DFT results

| compound | case | method | remark | nuclear quadrupole coupling constant C_Q of ¹⁷O [MHz] |
|---|---|---|---|---|
| low-density amorphous InGaZnO4 (5.24 g/cm³) | O atom (bonded to 2 Ga and 1 Zn at 1.87 to 1.99 Å), defect-free quenched configuration #2 | HSE06 on r2SCAN geometries | such values missed their lab check; a learned potential made the glass; the sign means little, as η is near 1 | -4.17 |